GeZr2O6 (space group Cm) / SevenNet-l3i5 (machine-learned potential) / E<sub>form</sub>: -2.63 eV atom⁻¹